- Al substitution for Si at the (114)[11̄0] symmetric tilt GB in C11b-type WSi₂, area per solute atom of 0.82 nm²: RPBE (remark: not checked against measurements) E_seg at the most stable segregation site, relative to a substitutional site in bulk WSi₂ (negative if bound) 0.01 eV